{"formula": "Cr at the Σ3 (112)[1-10] symmetric tilt grain boundary in bcc Mo", "case": "most stable site, one solute atom per 0.73 nm²", "xc": "r2SCAN meta-GGA", "nearest Mo neighbour distance from the Cr solute [Å]": 2.62, "Bader charge of the Cr solute [e]": 0.22, "μ_Hirshfeld(Cr solute) [μB]": 0.69, "site volume of the Cr solute from Voronoi tessellation [Å³]": 15.3}